When Ca$_{2}$AsH(001) surface (space group P4/nmm) (8.1 Å thin film) is calculated with DFT (PBEsol), the calculated smallest direct gap is 1.554 eV. When a (100) film of K2MgGeSe4 (about 12 Å thick (on the ordered crystal's own axes), with S for the outermost Se) is calculated with HSE06 hybrid DFT, the calculated smallest direct gap is 3.369 eV. When ordered MoS$_{0.6}$Se$_{1.4}$ (space group Cm) is calculated with HISS+SOC, the calculated smallest direct gap is 1.955 eV. When NaLiZnSe2(110) (space group C2/m, monoclinic) (7.6-Å-thick slab) is calculated with HSE06 hybrid DFT, the calculated smallest direct gap is 3.220 eV.